Calculated properties

At the PBEsol level, the F-Si pair (F_i–Si_Ge) in diamond-cubic Ge [Fd-3m] (at the experimental lattice parameters, charge state -1, C_3v symmetry) (remark: the cell may be too small; may depend on the cell's size and k-points) shows a bond length Si-F (at the defect) of 1.808 Å.